First-principles data

Calculations on Lu on the Ta site in wolframite-type ScTaO<sub>4</sub> (12.5% Lu doping) with PBEsol yield a total spin moment m<sub>s</sub> of the cell of 2 μ_B and a largest atomic spin magnetic moment of 0.231 μ_B.
Calculations on Zn on the Au site in RbKAuAs (space group Ama2) (1 out of 8) with N12 (remark: doubtful) yield a total spin moment m<sub>s</sub> of the cell of 0.052 μ_B and a largest atomic spin magnetic moment of 0.002 μ_B.
Calculations on Sc on the Li site in LiNbO3-type LiTaO<sub>3</sub> (1 out of 8) with PBEsol (remark: doubtful) yield a total spin moment m<sub>s</sub> of the cell of 0.194 μ_B and a largest atomic spin magnetic moment of 0.021 μ_B.
Calculations on Li4Mn2Br7Cl (space group Imm2) (far pair) with r2SCAN yield a total spin moment m<sub>s</sub> of the cell of 20 μ_B, a largest atomic spin magnetic moment of 4.600 μ_B and an energy of the pair relative to the two isolated defects of -0.002 eV.
With LDA, we obtain for neutral interstitial N in Li<sub>3</sub>H<sub>3</sub>N<sub>2</sub> (space group Pm) (calculated in a cell of 32 atoms) a total spin moment m<sub>s</sub> of the cell of 1 μ_B and a largest atomic spin magnetic moment of 0.441 μ_B.
With r2SCAN, we obtain for Fe on the As site in CdAs<sub>2</sub> (space group I4<sub>1</sub>22) (1 out of 16) a total spin moment m<sub>s</sub> of the cell of 3 μ_B and a largest atomic spin magnetic moment of 2.981 μ_B.
With optB88-vdW+U, we obtain for Ag on the Sn site in 2H-SnS<sub>2</sub> (space group P-3m1) (1 out of 9) a total spin moment m<sub>s</sub> of the cell of 0.991 μ_B and a largest atomic spin magnetic moment of 0.159 μ_B.
Calculations on Hg on the Zn site in Sr<sub>2</sub>MnZnO<sub>2</sub>S<sub>2</sub> (space group Cm) (1 out of 4) with r2SCAN yield a total spin moment m<sub>s</sub> of the cell of 0.000 μ_B and a largest atomic spin magnetic moment of 3.913 μ_B.
With r²SCAN+D3(BJ), we obtain for Sn on the B site in Be<sub>2</sub>H<sub>4</sub>BNO<sub>3</sub>F<sub>2</sub> (space group R3) (1 out of 4) a total spin moment m<sub>s</sub> of the cell of 1 μ_B.
Calculations on neutral interstitial Cs in CsF<sub>2</sub> (space group I4/mmm) (calculated in a cell of 30 atoms) with EV93 yield a total spin moment m<sub>s</sub> of the cell of 0.999 μ_B and a largest atomic spin magnetic moment of 0.436 μ_B.
Calculations on F on the O site (4-fold site) in CaCuPtO<sub>4</sub> (space group Imma) (1 out of 16) with v2-sregTM yield a total spin moment m<sub>s</sub> of the cell of 3 μ_B and a largest atomic spin magnetic moment of 0.546 μ_B.
Calculations on Se on the Cl site in Rb<sub>2</sub>LiLuCl<sub>6</sub> (space group Fm-3m) (8.33% Se doping) with mBJ yield a total spin moment m<sub>s</sub> of the cell of 1 μ_B and a largest atomic spin magnetic moment of 0.609 μ_B.